First-principles data

Calculations on Nb3Cr5 (#65) with PET-OMat-S (machine-learned potential) yield a shear modulus (Hill average) of 62.72 GPa, a Young's modulus (Hill average) of 170.3 GPa, a Poisson's ratio (Hill average) of 0.357, a longitudinal speed of sound in a polycrystal of 5.980 km/s, a transverse speed of sound in a polycrystal of 2.816 km/s and an elastic Debye temperature of 390.2 K.

With SevenNet-0 (machine-learned potential), we obtain for NbNi2Cu3Al2 (#156) a shear modulus (Hill average) of 23.76 GPa, a Young's modulus (Hill average) of 67.69 GPa, an elastic constant C11 of 184.8 GPa, an elastic constant C12 of 143.7 GPa, an elastic constant C13 of 110.7 GPa and an elastic constant C33 of 243.4 GPa.

Calculations on Li8Cu (#12) with PET-OMat-S (machine-learned potential) yield a shear modulus (Hill average) of 6.00 GPa, a Young's modulus (Hill average) of 16.01 GPa, a Poisson's ratio (Hill average) of 0.333, a longitudinal speed of sound in a polycrystal of 4.428 km/s, a transverse speed of sound in a polycrystal of 2.213 km/s and an elastic Debye temperature of 282.5 K.

Calculations on Ta2Os (#164) with MACE-MPA-0 (machine-learned potential) yield a shear modulus (Hill average) of 88.18 GPa, a Young's modulus (Hill average) of 241.4 GPa, an elastic constant C11 of 437.4 GPa, an elastic constant C12 of 287.7 GPa, an elastic constant C13 of 205.6 GPa and an elastic constant C33 of 488.4 GPa.

With PET-OMat-S (machine-learned potential), we obtain for FeVAs2O8F2 (#2) a shear modulus (Hill average) of 39.09 GPa, a Young's modulus (Hill average) of 93.36 GPa, a Poisson's ratio (Hill average) of 0.194, a longitudinal speed of sound in a polycrystal of 5.208 km/s, a transverse speed of sound in a polycrystal of 3.208 km/s and an elastic Debye temperature of 445.9 K.

With SevenNet-0 (machine-learned potential), we obtain for CaLaFe4Si4 (#123) (using the CaLaFe4Ge4 cell parameters) a shear modulus (Hill average) of 28.28 GPa, a Young's modulus (Hill average) of 69.81 GPa, an elastic constant C11 of 122.5 GPa, an elastic constant C12 of 41.12 GPa, an elastic constant C13 of 28.84 GPa and an elastic constant C33 of 35.21 GPa.

Calculations on molysite (FeCl3) (#148) with rVV10 (remark: not the ground state) yield a shear modulus (Hill average) of 10.40 GPa, a Young's modulus (Hill average) of 26.59 GPa, an elastic constant C11 of 48.25 GPa, an elastic constant C12 of 18.28 GPa, an elastic constant C13 of 6.65 GPa and an elastic constant C33 of 29.66 GPa.

Calculations on CrFeSi2 (#225) with DFT (PBEsol) (remark: doubtful) yield a shear modulus (Hill average) of 52.68 GPa, a Young's modulus (Hill average) of 146.0 GPa, a Poisson's ratio (Hill average) of 0.386, a longitudinal speed of sound in a polycrystal of 6.729 km/s, a transverse speed of sound in a polycrystal of 2.904 km/s and an elastic Debye temperature of 440.6 K.

With SevenNet-l3i5 (machine-learned potential), we obtain for Ba2Pb2Sb2O (#139) a shear modulus (Hill average) of 12.47 GPa, a Young's modulus (Hill average) of 33.67 GPa, an elastic constant C11 of 63.65 GPa, an elastic constant C12 of 38.97 GPa, an elastic constant C13 of 22.14 GPa and an elastic constant C33 of 51.08 GPa.

With PET-OMAD-S (machine-learned potential), we obtain for ordered Mo3Sn0.5Si0.5 (#123) a shear modulus (Hill average) of 45.92 GPa, a Young's modulus (Hill average) of 128.9 GPa, an elastic constant C11 of 279.9 GPa, an elastic constant C12 of 194.8 GPa, an elastic constant C13 of 196.4 GPa and an elastic constant C33 of 272.1 GPa.

With MACE-MPA-0 (machine-learned potential), we obtain for NbCu3 (#225) a shear modulus (Hill average) of 44.39 GPa, a Young's modulus (Hill average) of 122.8 GPa, an elastic constant C11 of 190.6 GPa, an elastic constant C12 of 167.6 GPa, an elastic constant C44 of 99.46 GPa and a Poisson's ratio (Hill average) of 0.383.

With MACE-MPA-0 (machine-learned potential), we obtain for ZrCo3Ge2Si2 (#6) a shear modulus (Hill average) of 53.93 GPa, a Young's modulus (Hill average) of 142.6 GPa, a Poisson's ratio (Hill average) of 0.322, a longitudinal speed of sound in a polycrystal of 5.420 km/s, a transverse speed of sound in a polycrystal of 2.775 km/s and an elastic Debye temperature of 384.8 K.

Calculations on Cu2HgIn2Se5 (#8) with MACE-MPA-0+D3(BJ) (machine-learned potential) yield a shear modulus (Hill average) of 15.66 GPa, a Young's modulus (Hill average) of 42.99 GPa, a Poisson's ratio (Hill average) of 0.373, a longitudinal speed of sound in a polycrystal of 3.522 km/s, a transverse speed of sound in a polycrystal of 1.585 km/s and an elastic Debye temperature of 181.1 K.

With PET-OMat-S (machine-learned potential), we obtain for Ti2P (#62) a shear modulus (Hill average) of 92.31 GPa, a Young's modulus (Hill average) of 230.2 GPa, a Poisson's ratio (Hill average) of 0.247, a longitudinal speed of sound in a polycrystal of 7.606 km/s, a transverse speed of sound in a polycrystal of 4.409 km/s and an elastic Debye temperature of 593.7 K.

Calculations on PbSn4Te5 (#87) with PET-OMat-S (machine-learned potential) yield a shear modulus (Hill average) of 20.06 GPa, a Young's modulus (Hill average) of 51.08 GPa, a Poisson's ratio (Hill average) of 0.274, a longitudinal speed of sound in a polycrystal of 3.132 km/s, a transverse speed of sound in a polycrystal of 1.748 km/s and an elastic Debye temperature of 179.9 K.

Calculations on V6C3O (#146) with PET-OMAD-S (machine-learned potential) yield a shear modulus (Hill average) of 118.2 GPa, a Young's modulus (Hill average) of 307.3 GPa, an elastic constant C11 of 388.2 GPa, an elastic constant C12 of 172.4 GPa, an elastic constant C13 of 192.8 GPa and an elastic constant C33 of 412.9 GPa.

With EAM (force field), we obtain for PdPtAu7 (#162) a shear modulus (Hill average) of 30.03 GPa, a Young's modulus (Hill average) of 85.11 GPa, an elastic constant C11 of 224.2 GPa, an elastic constant C12 of 152.6 GPa, an elastic constant C13 of 140.9 GPa and an elastic constant C33 of 226.7 GPa.

Calculations on Fe2PdAlC (#123) with r2SCAN meta-GGA (remark: doubtful) yield a shear modulus (Hill average) of 65.63 GPa, a Young's modulus (Hill average) of 174.5 GPa, an elastic constant C11 of 294.2 GPa, an elastic constant C12 of 149.7 GPa, an elastic constant C13 of 81.09 GPa and an elastic constant C33 of 324.4 GPa.

Calculations on NbAg2 (#71) with PET-OMat-S (machine-learned potential) yield a shear modulus (Hill average) of 25.48 GPa, a Young's modulus (Hill average) of 71.70 GPa, a Poisson's ratio (Hill average) of 0.407, a longitudinal speed of sound in a polycrystal of 4.088 km/s, a transverse speed of sound in a polycrystal of 1.619 km/s and an elastic Debye temperature of 210.1 K.

Calculations on MgPt2 (#227) with EAM (force field) yield a shear modulus (Hill average) of 51.39 GPa, a Young's modulus (Hill average) of 139.7 GPa, an elastic constant C11 of 236.9 GPa, an elastic constant C12 of 129.5 GPa, an elastic constant C44 of 49.90 GPa and a Poisson's ratio (Hill average) of 0.359.

With PET-OMat-S (machine-learned potential), we obtain for antiperovskite Co3CuN a shear modulus (Hill average) of 85.38 GPa, a Young's modulus (Hill average) of 221.6 GPa, an elastic constant C11 of 334.2 GPa, an elastic constant C12 of 107.0 GPa, an elastic constant C44 of 70.42 GPa and a Poisson's ratio (Hill average) of 0.298.

With MACE-MPA-0 (machine-learned potential), we obtain for CoTa2Ge2 (#12) a shear modulus (Hill average) of 62.79 GPa, a Young's modulus (Hill average) of 171.3 GPa, a Poisson's ratio (Hill average) of 0.364, a longitudinal speed of sound in a polycrystal of 4.856 km/s, a transverse speed of sound in a polycrystal of 2.246 km/s and an elastic Debye temperature of 304.7 K.

With PET-OMAD-S (machine-learned potential), we obtain for Be4Mg2SeTe5 (#8) a shear modulus (Hill average) of 23.32 GPa, a Young's modulus (Hill average) of 60.55 GPa, a Poisson's ratio (Hill average) of 0.298, a longitudinal speed of sound in a polycrystal of 4.234 km/s, a transverse speed of sound in a polycrystal of 2.270 km/s and an elastic Debye temperature of 259.8 K.

With SevenNet-l3i5 (machine-learned potential), we obtain for Sr2Rh4CuSb3 (#115) a shear modulus (Hill average) of 20.89 GPa, a Young's modulus (Hill average) of 58.26 GPa, an elastic constant C11 of 118.1 GPa, an elastic constant C12 of 59.08 GPa, an elastic constant C13 of 94.20 GPa and an elastic constant C33 of 130.8 GPa.

With r2SCAN meta-GGA, we obtain for Ti2InTe4 (#10) a shear modulus (Hill average) of 17.25 GPa, a Young's modulus (Hill average) of 42.94 GPa, a Poisson's ratio (Hill average) of 0.245, a longitudinal speed of sound in a polycrystal of 3.043 km/s, a transverse speed of sound in a polycrystal of 1.769 km/s and an elastic Debye temperature of 186.0 K.

Calculations on In2AlPAs2 (#156) with PET-OMat-S+D3(BJ) (machine-learned potential) yield a shear modulus (Hill average) of 29.68 GPa, a Young's modulus (Hill average) of 76.93 GPa, an elastic constant C11 of 107.3 GPa, an elastic constant C12 of 42.94 GPa, an elastic constant C13 of 36.39 GPa and an elastic constant C33 of 119.9 GPa.

With MACE-MPA-0 (machine-learned potential), we obtain for WCo2Cu (#139) a shear modulus (Hill average) of 103.4 GPa, a Young's modulus (Hill average) of 272.1 GPa, an elastic constant C11 of 316.2 GPa, an elastic constant C12 of 188.0 GPa, an elastic constant C13 of 218.8 GPa and an elastic constant C33 of 344.3 GPa.

With DFT (PBEsol), we obtain for LaAuCu4 (#216) a shear modulus (Hill average) of 37.16 GPa, a Young's modulus (Hill average) of 101.3 GPa, an elastic constant C11 of 172.9 GPa, an elastic constant C12 of 98.18 GPa, an elastic constant C44 of 37.04 GPa and a Poisson's ratio (Hill average) of 0.363.

With PET-OMAD-S (machine-learned potential), we obtain for Nb8Ga (#139) a shear modulus (Hill average) of 20.49 GPa, a Young's modulus (Hill average) of 58.78 GPa, an elastic constant C11 of 164.7 GPa, an elastic constant C12 of 156.6 GPa, an elastic constant C13 of 123.3 GPa and an elastic constant C33 of 207.5 GPa.

With MACE-MPA-0 (machine-learned potential), we obtain for MnCo2Ni5 (Cmmm) a shear modulus (Hill average) of 98.80 GPa, a Young's modulus (Hill average) of 252.5 GPa, a Poisson's ratio (Hill average) of 0.278, a longitudinal speed of sound in a polycrystal of 6.088 km/s, a transverse speed of sound in a polycrystal of 3.378 km/s and an elastic Debye temperature of 501.0 K.

With PET-MAD-S 1.6 (machine-learned potential), we obtain for Hf6GeAs2 (#143) a shear modulus (Hill average) of 64.03 GPa, a Young's modulus (Hill average) of 165.3 GPa, a highest zone-centre vibration of the computed cell of 281.0 cm⁻¹, an energy relative to the P-62m order with 50% unlike pairs of -0.431 meV/atom, a Poisson's ratio (Hill average) of 0.290 and a longitudinal speed of sound in a polycrystal of 4.172 km/s.

With PET-OMat-S (machine-learned potential), we obtain for Sr2PtNiO6 (R-3) a shear modulus (Hill average) of 45.72 GPa, a Young's modulus (Hill average) of 122.2 GPa, an elastic constant C11 of 199.2 GPa, an elastic constant C12 of 107.0 GPa, an elastic constant C13 of 82.32 GPa and an elastic constant C33 of 186.7 GPa.